Crystal & Space group & Case & Theory & Calculated minimum vertical band gap [eV] & experiment \\
\hline
BC$_2$N & P222$_1$, no. 17 & (010) biaxial strain, ε = -1.6% & GW (G0W0@PBEsol) & 3.544 & - \\
ordered In$_{0.25}$Al$_{0.75}$As & Cm, no. 8 & +2% [001] uniaxial strain, lateral dimensions fixed & HSE06 & 1.881 & - \\
Cd$_6$S$_3$Se$_2$Te & P31m, no. 157 & +1.5% uniaxial deformation along [1$\bar{1}$00] & PBE & 0.470 & - \\
ZnSiO$_3$ (zinc metasilicate) & Ibam, no. 72 & (100) biaxial strain, ε = +1% & PBE0@PBE & 6.318 & - \\
HfSi$_2$N$_4$ & Cc, no. 9 & - & r2SCAN & 2.500 & - \\
In7P4As3 & Cm & +1.2% biaxial strain in the (001) plane & r2SCAN & 0.535 & - \\
wurtzite cadmium oxide & - & - & HSE06+D3(BJ) & 1.119 & CdO (rock salt, Fm-3m): smallest direct gap 2.3 eV \\
ordered AlP$_{0.5}$As$_{0.25}$Sb$_{0.25}$ & P$\bar{4}$2m, no. 111 & - & GW (G0W0@PBE) & 1.131 & - \\